Calculated properties

PBE0-D3(BJ)//ωB97X-D3(BJ) predicts that the electron-induced dipolar dissociation of gaseous PCl₄ into Cl⁻ and PCl₃⁺ (remark: not checked against measurements) has a thermochemical threshold at 0 K of 7.21 eV. ωB97M-V//ωB97X-D3(BJ) predicts that the gas-phase DEA channel Mo(OH) + e⁻ → Mo⁻ + OH (remark: not checked against measurements) has a thermochemical threshold at 0 K of 3.00 eV. B2GP-PLYP-D3(BJ)//ωB97X-D3(BJ) predicts that the gas-phase dipolar dissociation e⁻ + CBr → C⁺ + Br⁻ + e⁻ (remark: not checked against measurements) has a thermochemical threshold at 0 K of 11.37 eV. ωB97M-V//ωB97X-D3(BJ) gives the electron-induced dipolar dissociation of gaseous CF₃CH₂OCF₂CHF₂ into F⁻ and CHF₂CFOCH₂CF₃⁺ (parent molecule: 1,1,2,2-tetrafluoroethyl 2,2,2-trifluoroethyl ether) (remark: not checked against measurements) a thermochemical threshold at 0 K of 9.42 eV. r²SCAN-D4//ωB97X-D3(BJ) predicts that the gas-phase dissociative electron attachment e⁻ + Ru(Me-amd)2(CO) → Ru(Me-amd)2⁻ + CO (Me-amd: N,N'-dimethylacetamidinato) (remark: not checked against measurements; the double hybrid and the other functionals disagree) has a thermochemical threshold at 0 K of 1.80 eV. r²SCAN-D4//ωB97X-D3(BJ) gives the gas-phase dissociative electron attachment e⁻ + InBr3(py) → InBr2(py) + Br⁻ (py: pyridine) (remark: not checked against measurements) a thermochemical threshold at 0 K of 0.11 eV. ωB97M-V//ωB97X-D3(BJ) gives the gas-phase dissociative ionization e⁻ + Sb(vinyl)3 → Sb(vinyl)2 + C2H3⁺ + 2 e⁻ (remark: not checked against measurements) a thermochemical threshold at 0 K of 11.15 eV. B2GP-PLYP-D3(BJ)//ωB97X-D3(BJ) predicts that the gas-phase dissociative electron attachment e⁻ + HfH(vinyl)3 → HfH(vinyl)2⁻ (rearranged) + C2H3 (remark: not checked against measurements) has a thermochemical threshold at 0 K of 3.11 eV. ωB97M-V//ωB97X-D3(BJ) predicts that the gas-phase dissociative electron attachment e⁻ + GeCl2(OH)2 → GeCl2(OH)⁻ + OH (remark: not checked against measurements) has a thermochemical threshold at 0 K of 0.63 eV. ωB97M-V//ωB97X-D3(BJ) predicts that the gas-phase dissociative ionization e⁻ + Ir(acac)(C2H4) → Ir(C2H4) + acac⁺ (rearranged) + 2 e⁻ (acac: acetylacetonato) (remark: not checked against measurements) has a thermochemical threshold at 0 K of 11.95 eV. ωB97M-V//ωB97X-D3(BJ) predicts that the gas-phase dissociative electron attachment e⁻ + GeF2(OH)2 → GeF(OH)2⁻ + F (remark: not checked against measurements) has a thermochemical threshold at 0 K of 2.42 eV. PBE0-D3(BJ)//ωB97X-D3(BJ) gives the gas-phase dissociative ionization e⁻ + SiCl2(OMe2) → SiCl2⁺ + Me2O + 2 e⁻ (remark: not checked against measurements) a thermochemical threshold at 0 K of 10.12 eV. r²SCAN-D4//ωB97X-D3(BJ) gives the gas-phase dissociative electron attachment e⁻ + InMe3(SMe2) → InMe3⁻ + Me2S (remark: not checked against measurements) a thermochemical threshold at 0 K of 0.24 eV. ωB97M-V//ωB97X-D3(BJ) predicts that the gas-phase ion-pair formation e⁻ + PCl2(OtBu) → PCl2⁻ + OtBu⁺ (rearranged) + e⁻ (remark: not checked against measurements) has a thermochemical threshold at 0 K of 7.93 eV. ωB97M-V//ωB97X-D3(BJ) gives the gas-phase dissociative ionization e⁻ + isoprene → CH3C(CH2)CHCH⁺ (rearranged) + H + 2 e⁻ (parent molecule: 2-methyl-1,3-butadiene) a thermochemical threshold at 0 K of 11.43 eV. PBE0-D3(BJ)//ωB97X-D3(BJ) predicts that SnF₂⁺ formation from gas-phase SnHF₂ (e⁻ + SnHF₂ → SnF₂⁺ + H + 2e⁻) (remark: not checked against measurements) has a thermochemical threshold at 0 K of 11.77 eV.